Calculated properties

Compound  System  Method  Remark  Result
amorphous HfO2 with 6.7 F per nm²  tetrakis(ethylmethylamido)hafnium adsorbed, 1.19 nm² cell  optB88-vdW//r²SCAN+rVV10  not checked against measurements; crowded by its periodic images; one patch of a glass that a learned potential made; the slab has a lower form  molecular adsorption energy, E(surface + molecule) − E(surface) − E(molecule) -2.77 eV
clean TiN(100) surface  reaction [C4H9S]* + SiH3(NSi2H6) → NSi2H6* + [C4H9S]SiH3 at a full inhibitor layer of butanethiol (bound by BuSH → C4H9S* + ½ H2; 5.6 per nm²), less one molecule per cell,, in-plane cell area 1.78 nm²  r²SCAN+rVV10  not checked against measurements; other bonds change too; the reference layer relaxed to a lower form  reaction energy including product desorption, relative to the separated reactants 0.96 eV